DFT results

Formula & System & Theory & Remark & Result \\
\hline
amorphous indium zinc oxide with an atomic In:Zn ratio of 1:5 & H atom (neighbours Zn at 1.75 Å (which has 3 O), Zn at 1.80 Å (3 O); nearest O at 2.70 and 2.79 Å) at an O vacancy holding one H (charge 0; as H on metal; the missing O was bonded to 1 In and 3 Zn; nearest metals Zn at 1.9 Å, Zn at 2.2 Å, Zn at 2.2 Å, In at 2.7 Å and Zn at 3.1 Å) & r²SCAN & not checked against measurements; a learned potential made the glass; it may ionize in a larger cell; this form is never the stable one in HSE06 & A_iso(¹H) 22.9 MHz; smallest-magnitude principal value of the ¹H hyperfine tensor 21.2 MHz; ¹H hyperfine coupling tensor principal component (intermediate in magnitude) 21.3 MHz; principal ¹H hyperfine coupling constant of greatest magnitude 26.2 MHz \\
amorphous indium zinc oxide with an atomic In:Zn ratio of 2:1 & H atom (neighbours Zn at 1.72 Å (which has 3 O), In at 1.87 Å (3 O); nearest O at 2.65 and 2.77 Å) at an O vacancy with one H 3.3 Å away (charge 0; as H on metal; the missing O was bonded to 1 In and 2 Zn; the metals nearest to the vacant site are In at 2.0 Å, In at 2.0 Å, In at 2.6 Å, In at 2.7 Å and In at 3.8 Å) & HSE06 on r2SCAN geometries & not checked against measurements; a learned potential made the glass; it may ionize in a larger cell; this form is never the stable one in HSE06 & A_iso(¹H) 112 MHz; smallest-magnitude principal value of the ¹H hyperfine tensor 110 MHz; ¹H hyperfine coupling tensor principal component (intermediate in magnitude) 111 MHz; principal ¹H hyperfine coupling constant of greatest magnitude 116 MHz \\
a-InGaZnO4 & H atom (neighbours Ga at 1.74 Å (which has 4 O), Zn at 1.79 Å (4 O); nearest O at 2.45 and 2.48 Å) at an O vacancy holding one H (charge 0; as H on metal; the missing O was bonded to 2 In and 1 Zn; nearest metals In at 2.0 Å, In at 2.0 Å, Zn at 2.2 Å, Ga at 2.9 Å and Ga at 3.0 Å) & LAK on r2SCAN geometries & not checked against measurements; a learned potential made the glass; it may ionize in a larger cell; this form is never the stable one in HSE06 & A_iso(¹H) 73.2 MHz; smallest-magnitude principal value of the ¹H hyperfine tensor 69.6 MHz; ¹H hyperfine coupling tensor principal component (intermediate in magnitude) 70.3 MHz; principal ¹H hyperfine coupling constant of greatest magnitude 79.8 MHz \\
In-Ga-Zn oxide (amorphous, 1:2:1 metal atomic ratio) & H that isn't a hydroxyl's at an O vacancy holding one H (charge 0; with one electron trapped on metals) & LAK on r2SCAN geometries & not checked against measurements; a learned potential made the glass; such forms are almost never the stable ones; some sites may ionize in a larger cell; some sites have a separate and much higher structure than the next lower charge's & average isotropic ¹H HFCC for 21 sites 43 MHz; minimum isotropic ¹H HFCC across 21 sites -5.0 MHz; maximum ¹H Fermi contact term among 21 sites 132 MHz; ¹H isotropic HFCC std. dev. (1σ, 21 sites) 42 MHz; A_iso, ¹H (mean, 5 sites bonded to 1 Ga) 23 MHz \\